{"compound": "GaP (F-43m) with Zn on 1.56% of the Ga sites (3.9×10²⁰ cm⁻³)", "system": "periodic array of neutral dopants, at the undoped r2SCAN lattice, no spin-orbit coupling", "method": "LAK on r²SCAN geometries", "remark": "not checked against measurements", "valence-band shift ΔE_v relative to the undoped crystal, aligned at the host cores [eV]": 0.063, "spectral weight retained by the valence band edge [%]": 95, "Zn-projected weight of the valence-band edge [%]": 1.9, "ΔE_C on doping (host-core aligned) [eV]": 0.032, "unfolded weight at the conduction band edge E_c [%]": 99, "percentage contribution of zinc to the conduction band minimum (CBM) [%]": 0.3}
{"compound": "molybdenum(IV) sulfide", "system": "S PKA, 2H stacking, 3 Mo nearest neighbours, 0 K, 150-atom cell with r2SCAN+rVV10 lattice parameters, initial velocity roughly 3° from [0001], at 47° to a bond, line of flight passing 0.2 Å from the S atom 3.1 Å ahead, individual trajectory for a 32.6 eV recoil", "method": "r2SCAN meta-GGA", "remark": "not checked against measurements", "highest potential energy of any trajectory frame, referenced to the ideal crystal [eV]": 24.38}
{"compound": "clean (0001) surface of ruthenium", "system": "band of the rock of CH2 bonded to N and Ru (mixed with the twist of CH2 bonded to N and Ru; one mode per cell) at the reacting site after the step NMe2* → MeN=CH2* + H* (earlier: NMe2 is adsorbed alone), 1.0 nm² surface cell", "method": "DFT (PBEsol)", "remark": "not checked against measurements; the product may have lower forms", "infrared intensity per cell for polarization perpendicular to the surface [km/mol]": 0.0}
{"compound": "a-InZnO (In:Zn = 2:1)", "system": "O atom (bonded to 3 In at 2.04 to 2.15 Å), no defects, quench #3", "method": "r2SCAN meta-GGA", "remark": "such values missed their lab check; a learned potential made the glass", "electric quadrupole coupling constant C_Q of the O-17 nucleus [MHz]": 2.74, "asymmetry η_Q of the quadrupole coupling tensor": 0.79}
{"compound": "AlGa3P4", "space_group": "P-43m, No. 215", "system": "aluminum-site beryllium (Be_Al), ordered alloy", "method": "HSE06 + a hydrogenic model with r²SCAN's band mass", "remark": "not checked against measurements", "(0/-1) defect level above the top of the valence band [eV]": 0.08, "(0/-1) defect level below the bottom of the conduction band [eV]": 2.21}
{"compound": "amorphous indium gallium zinc oxide with an atomic ratio of In:Ga:Zn = 5:1:6", "system": "O atom (neighbours Zn at 2.00 Å (which has 4 O), In at 2.11 Å (5 O), In at 2.17 Å (5 O), In at 2.26 Å (4 O); 2.55 Å from the defect) at an O vacancy with one H 2.4 Å away (charge 0; as H on metal; the missing O was bonded to 2 In and 2 Zn; the metals nearest to the vacant site are In at 1.8 Å, In at 2.0 Å, In at 2.5 Å, Zn at 2.5 Å and Zn at 2.8 Å)", "method": "r2SCAN meta-GGA", "remark": "a learned potential made the glass; it may ionize in a larger cell; this form is never the stable one in HSE06", "s-orbital spin population in the atom's PAW sphere [electrons]": 0.004, "p contribution to the atom's net spin in its projector augmented-wave (PAW) sphere [electrons]": 0.043}
{"compound": "zircon (ZrSiO4)", "system": "nitrogen-aluminum pair (N_O–Al_Si), charge +3, spin 1/2, about C1 symmetry, nucleus: Zr with 8 O at 2.08 to 2.65 Å, 3.44 Å from the atom with the most spin", "method": "r²SCAN on HSE06 geometries", "⁹¹Zr nuclear quadrupole coupling constant (NQCC) [MHz]": -42.5, "local spin population from Voronoi analysis [electrons]": 0.014}
{"compound": "AlSc", "space_group": "Pm-3m, No. 221", "system": "vacancy-assisted cadmium migration, replacing scandium, with a scandium-site vacancy as its partner", "method": "optB86b-vdW on r²SCAN geometries", "remark": "the same calculation in r2SCAN missed its lab check; the whole cell distorts, so it may depend on the cell's size; an upper bound", "diffusion activation energy at constant vacancy concentration [eV]": 1.36}
{"compound": "molybdenum mononitride", "space_group": "Pnma, No. 62", "system": "vacancy-assisted rhenium migration, Mo-site substitution plus Mo vacancy, b < c < a cell convention", "method": "r2SCAN meta-GGA", "remark": "not checked against measurements; the perfect host can distort, which makes this less sure", "vacancy–solute binding energy, positive for attraction [eV]": 0.21}
{"compound": "tantalum mononitride", "space_group": "P-62m, No. 189", "system": "Ar bound to the N vacancy, Ar surrounded by 5 Ta and 4 N, including the cost of creating the vacancy, relative to gas-phase Ar and pure elemental N", "method": "r2SCAN meta-GGA", "remark": "not checked against measurements", "solution energy E_sol excluding zero-point energy [eV]": 14.89, "zero-point-corrected energy of solution ΔE_sol [eV]": 14.95}
{"compound": "reactant complex for gas-phase abstraction from Zn(C2H5)2 by NH2 to give Zn(CH3CH)(C2H5) and NH3", "system": "in the doublet electronic state", "method": "PW6B95-D3(BJ)//ωB97X-D3(BJ)", "remark": "not checked against measurements", "H − H(separated reactants) at 298 K [kJ mol⁻¹]": -96.3}
{"compound": "rocksalt magnesia", "system": "nitrogen-gallium pair (N_O–Ga_Mg), charge 0, atom: Mg with 1 N at 2.09 Å and 5 O at 2.10 to 2.14 Å, 2.1 Å from the defect", "method": "r2SCAN meta-GGA", "ground-state q_Bader(Mg) [e]": 1.67, "Δq_Bader(Mg) relative to the pristine bulk [e]": 0.00}
{"compound": "β-ZrF4(100) with one added ZrF4 unit", "system": "reaction Zr(OiPr)4* → Zr(OiPr)4(g) at the added Zr atom (originally bonded to 6 F), 1.54 nm² cell", "method": "RPBE//r²SCAN+rVV10", "remark": "not checked against measurements; a state may be metastable", "energy required for desorption of the etch product [eV]": -0.14}
{"compound": "alpha-quartz silicon dioxide", "system": "iridium at an interstitial site (Ir_i), charge 0, spin 1/2, about C1 symmetry, nucleus: Ir with 2 O at 1.97 to 2.11 Å and 1 Si at 2.25 Å, part of the defect and with the most spin", "method": "r²SCAN on HSE06 geometries", "local spin population from Voronoi analysis [electrons]": 0.874}
{"compound": "bond cleavage in O3* to yield O2* and O* on Ir(111) with an acetylacetonate adlayer of 1.9 ligands nm⁻²", "system": "1.61 nm² cell, acac: acetylacetonate", "method": "r²SCAN+rVV10//rev-vdW-DF2", "remark": "not checked against measurements; an adsorbed state may be short-lived; it may split as it lands", "energy change of the surface reaction, each species adsorbed on its own [eV]": -2.46}
{"compound": "monoclinic hafnium dioxide", "space_group": "P2_1/c, No. 14", "system": "yttrium-silicon pair (Y_Hf–Si_Hf), charge 0, spin 1/2, about C1 symmetry, nucleus: Hf with 7 O at 2.01 to 2.27 Å, 2.12 Å from the atom with the most spin", "method": "HSE06 hybrid DFT", "remark": "a lower, rearranged state exists; the isotropic part lacks core polarization", "smallest-magnitude principal value of the ¹⁷⁷Hf hyperfine tensor [MHz]": -20.5, "¹⁷⁷Hf principal hyperfine coupling constant (middle by magnitude) [MHz]": -22.2, "hafnium-177 hyperfine interaction tensor eigenvalue farthest from zero [MHz]": -23.7}
{"compound": "shorted FeCAP made of (001)-oriented Pca21 Hf0.5Zr0.5O2 and Mo(110) electrodes", "system": "8 cation planes thick, ordered alloy, bcc Mo strained to fit the film, abrupt single-domain model, polarization counted from cubic fluorite, with Ta in place of all the outermost cations and 1/2 O added for each outermost cation at its top interface", "method": "PBEsol on r²SCAN+rVV10 geometries", "remark": "not checked against measurements; such voltages were far off in lab checks, mostly with the wrong sign", "internal bias voltage at zero displacement field (top minus bottom electron barrier height) [V]": 0.23}
{"compound": "α-aluminium oxide", "system": "gallium-chlorine pair (Ga_Al–Cl_O), charge 0, spin 1/2, about C1 symmetry, nucleus: Ga with 3 O at 1.90 to 2.03 Å and 1 Cl at 2.43 Å, part of the defect and with the most spin", "method": "HSE06 hybrid DFT", "remark": "this charge is never the stable one; the isotropic part lacks core polarization", "gallium-69 hyperfine parameter along the principal axis of weakest coupling [MHz]": 8746, "⁶⁹Ga A-tensor eigenvalue of intermediate magnitude [MHz]": 8751, "⁶⁹Ga A-tensor eigenvalue of largest magnitude [MHz]": 8767}
{"compound": "Si0.5Ge0.5(100)(2×1) with one F per dimer atom", "system": "etch step H(g) → H (on its neighbour Si), with the surface's Ge-Si parted (the first reaction of H• near the Ge-Si dimer bond of (*Si)2(*SiF)GeF), near the site: one Si atom starts bonded to F at 1.59, Ge at 2.38, Ge at 2.39, Ge at 2.46 Å, 1.22 nm² cell", "method": "HSE06-D3(BJ)//r²SCAN+rVV10 with a ωB97M-V cluster correction", "remark": "not checked against measurements; its electronic state is in doubt; one random arrangement of the alloy", "ΔE from the separated reactants to the product [eV]": -1.33}
{"compound": "cubic yttrium(III) oxide", "space_group": "Ia-3, No. 206", "system": "oxygen-hydrogen pair (O_i–H_i), charge +1, C1 symmetry, local vibrational mode: the 4th highest of 4, a bend or wag of H across its bond to O", "method": "r2SCAN meta-GGA", "remark": "the structure may be metastable in r2SCAN", "harmonic vibrational frequency [cm⁻¹]": 834, "harmonic LVM frequency with one ¹⁶O located 0.99 Å from the defect H replaced by ¹⁸O [cm⁻¹]": 833}
{"compound": "the gas-phase oxidative addition Ru(Me-amd)2(CO) + SiH2Cl2 → Ru(Me-amd)2(SiH2Cl)Cl(CO)", "system": "Me-amd: N,N'-dimethylacetamidinate", "method": "ωB97X-D3(BJ)", "remark": "a species has a lower, rearranged form; the bond is only partly broken in the product", "ΔS of reaction at 1 bar and 298 K [J/(mol K)]": -209.2, "ΔZPE_rxn [kJ mol⁻¹]": 12.7}
{"compound": "amorphous indium gallium zinc oxide with an atomic ratio of In:Ga:Zn = 1:3:2", "system": "Zn atom (with a share of the trapped electrons; neighbours O at 1.94, 1.99 and 2.08 Å; nearest metal Zn at 2.43 Å; 4.3 Å from the defect) at an O vacancy holding one H (charge -1; as H on metal; the missing O was bonded to 2 Ga and 2 Zn; nearest metals Ga at 1.8 Å, Zn at 2.2 Å, Ga at 2.4 Å, Zn at 3.3 Å and Ga at 3.6 Å)", "method": "r2SCAN meta-GGA", "remark": "a learned potential made the glass; metals trap two of the electrons, and in HSE06 such forms are almost never as stable as charge +1", "s-electron gain inside the atomic sphere vs. the same atom with no defect": 0.06}
{"compound": "2H-tungsten(IV) selenide", "system": "vacancy-chlorine pair (V_W–Cl_Se), 2H polytype, at the measured lattice, charge 0, C1 but nearly Cs symmetry", "method": "r2SCAN meta-GGA", "remark": "the ground state's spin is unsure", "average distance between the defect Cl atom and 2 neighboring W atoms [Å]": 2.450, "total magnetic moment (spin contribution) [μ_B]": 1}
{"compound": "a-InGaO (In:Ga = 1:5)", "system": "Ga atom (bonded to 4 O; 2.31 Å from the defect) at interstitial H (charge -1; as a hydroxyl; nearest metals Ga at 2.3 Å, Ga at 2.6 Å, In at 2.7 Å, Ga at 2.8 Å and Ga at 3.1 Å)", "method": "HSE06 on r²SCAN geometries", "remark": "such values missed their lab check; a learned potential made the glass; metals trap two of the electrons, and in HSE06 such forms are almost never as stable as charge +1", "⁷¹Ga quadrupolar coupling constant C_Q [MHz]": 17.2}